First-principles data

## a-InGaZnO (In:Ga:Zn = 3:1:1), 14 Zn atoms, defect-free, melt-quenched sample 4
HSE06 on r2SCAN geometries results
remark: such values missed their lab check; a learned potential made the glass
mean absolute ⁶⁷Zn quadrupolar coupling constant C_Q over all sites: 19.9 MHz
mean absolute ⁶⁷Zn C_Q of the 10 ZnO4 sites: 20.5 MHz
mean absolute ⁶⁷Zn C_Q of the 4 ZnO5 sites: 18.4 MHz

## amorphous InGaZnO4, 24 Zn atoms, defect-free, quenched sample 5
r2SCAN with semicore states results
remark: such values missed their lab check; a learned potential made the glass
mean absolute ⁶⁷Zn quadrupolar coupling constant C_Q over all sites: 20.2 MHz
mean absolute ⁶⁷Zn C_Q of the 13 ZnO4 sites: 22.0 MHz
mean absolute ⁶⁷Zn C_Q of the 10 ZnO5 sites: 18.3 MHz

## amorphous In-Ga-Zn oxide (In:Ga:Zn = 4:2:3), defect-free
HSE06 on r2SCAN geometries results
remark: such values missed their lab check; a learned potential made the glass
mean size of the quadrupole coupling C_Q of ⁶⁷Zn (highest of 6 quenched samples): 24.5 MHz
scatter (1σ) of the mean size of the quadrupole coupling C_Q of ⁶⁷Zn (over 6 quenched samples): 1.8 MHz
mean size of the quadrupole coupling C_Q of ⁷¹Ga (mean over 6 quenched samples): 16.1 MHz
mean size of the quadrupole coupling C_Q of ⁷¹Ga (lowest of 6 quenched samples): 14.4 MHz
mean size of the quadrupole coupling C_Q of ⁷¹Ga (highest of 6 quenched samples): 18.3 MHz
scatter (1σ) of the mean size of the quadrupole coupling C_Q of ⁷¹Ga (over 6 quenched samples): 1.3 MHz

## a-InGaZnO (In:Ga:Zn = 2:1:1), 18 Zn atoms, defect-free, melt-quenched sample 1
r2SCAN with semicore states results
remark: such values missed their lab check; a learned potential made the glass
mean absolute ⁶⁷Zn quadrupolar coupling constant C_Q over all sites: 21.5 MHz
mean absolute ⁶⁷Zn C_Q of the 13 ZnO4 sites: 21.1 MHz
mean absolute ⁶⁷Zn C_Q of the 4 ZnO5 sites: 13.2 MHz

## a-InGaZnO (In:Ga:Zn = 2:2:1), 14 Zn atoms, defect-free, melt-quenched sample 8
HSE06 on r2SCAN geometries results
remark: such values missed their lab check; a learned potential made the glass
mean absolute ⁶⁷Zn quadrupolar coupling constant C_Q over all sites: 22.3 MHz
mean absolute ⁶⁷Zn C_Q of the 11 ZnO4 sites: 22.0 MHz
mean absolute ⁶⁷Zn C_Q of the 3 ZnO5 sites: 23.6 MHz

## amorphous Ga-Zn-O with Ga:Zn = 1:1, 36 Zn atoms, defect-free, melt-quenched sample 2
HSE06 on r2SCAN geometries results
remark: such values missed their lab check; a learned potential made the glass
mean absolute ⁶⁷Zn quadrupolar coupling constant C_Q over all sites: 23.1 MHz
mean absolute ⁶⁷Zn C_Q of the 30 ZnO4 sites: 22.7 MHz
mean absolute ⁶⁷Zn C_Q of the 5 ZnO5 sites: 21.4 MHz

## amorphous In-Ga-Zn oxide (In:Ga:Zn = 1:3:2), defect-free
LAK on r2SCAN geometries results
remark: such values missed their lab check; a learned potential made the glass
mean size of the quadrupole coupling C_Q of ⁶⁷Zn (highest of 6 quenched samples): 24.1 MHz
scatter (1σ) of the mean size of the quadrupole coupling C_Q of ⁶⁷Zn (over 6 quenched samples): 1.3 MHz
mean size of the quadrupole coupling C_Q of ⁷¹Ga (mean over 6 quenched samples): 16.1 MHz
mean size of the quadrupole coupling C_Q of ⁷¹Ga (lowest of 6 quenched samples): 14.4 MHz
mean size of the quadrupole coupling C_Q of ⁷¹Ga (highest of 6 quenched samples): 18.0 MHz
scatter (1σ) of the mean size of the quadrupole coupling C_Q of ⁷¹Ga (over 6 quenched samples): 1.3 MHz

## a-InGaZnO (In:Ga:Zn = 1:1:4), 48 Zn atoms, defect-free, melt-quenched sample 2
HSE06 on r2SCAN geometries results
remark: such values missed their lab check; a learned potential made the glass
mean absolute ⁶⁷Zn quadrupolar coupling constant C_Q over all sites: 21.1 MHz
mean absolute ⁶⁷Zn C_Q of the 42 ZnO4 sites: 21.8 MHz
mean absolute ⁶⁷Zn C_Q of the 6 ZnO5 sites: 16.3 MHz

## amorphous Ga-Zn oxide (Ga:Zn = 2:1), 24 Zn atoms, defect-free, quenched sample 1
DFT-r2SCAN results
remark: such values missed their lab check; a learned potential made the glass
mean absolute ⁶⁷Zn quadrupolar coupling constant C_Q over all sites: 21.9 MHz
mean absolute ⁶⁷Zn C_Q of the 18 ZnO4 sites: 21.0 MHz
mean absolute ⁶⁷Zn C_Q of the 4 ZnO5 sites: 20.6 MHz

## amorphous In-Ga-Zn oxide (In:Ga:Zn = 3:1:2), 24 Zn atoms, defect-free, quenched sample 1
HSE06 on r2SCAN geometries results
remark: such values missed their lab check; a learned potential made the glass
mean absolute ⁶⁷Zn quadrupolar coupling constant C_Q over all sites: 19.4 MHz
mean absolute ⁶⁷Zn C_Q of the 21 ZnO4 sites: 19.5 MHz
mean absolute ⁶⁷Zn C_Q of the 3 ZnO5 sites: 19.1 MHz

## amorphous In-Ga-Zn oxide (In:Ga:Zn = 1:2:1), 18 Zn atoms, defect-free, quenched sample 4
LAK on r2SCAN geometries results
remark: such values missed their lab check; a learned potential made the glass
mean absolute ⁶⁷Zn quadrupolar coupling constant C_Q over all sites: 24.6 MHz
mean absolute ⁶⁷Zn C_Q of the 17 ZnO4 sites: 24.7 MHz

## a-InGaZnO (In:Ga:Zn = 1:1:2), 36 Zn atoms, defect-free, melt-quenched sample 1
r2SCAN with semicore states results
remark: such values missed their lab check; a learned potential made the glass
mean absolute ⁶⁷Zn quadrupolar coupling constant C_Q over all sites: 23.6 MHz
mean absolute ⁶⁷Zn C_Q of the 30 ZnO4 sites: 22.2 MHz
mean absolute ⁶⁷Zn C_Q of the 4 ZnO5 sites: 20.5 MHz